Simulation summary

According to r²SCAN+D3(BJ), a neutral Se vacancy (next to 2 Hf and 1 Ta) in TiHfTaSe6 [P1] (36-atom cell) has a mean outward shift of the defect site's first shell of neighbours of 0.330 Å and a largest shift of a host atom of 0.391 Å.

According to HSE12s, a (10-10) film of Y6GaAs2 (about 14 Å thick (on the ordered crystal's own axes)) has a work function of 2.91 eV.

At the r²SCAN+SOC level, MoPt2-type Pt2W shows a calculated band gap of 0.00 eV.

At the DFT (r2SCAN) level, a neutral Zr vacancy (site 2 of 3) in Zr10Ga6C [P-31m] (34-atom cell, from the pure elements) shows a formation energy of 2.59 eV.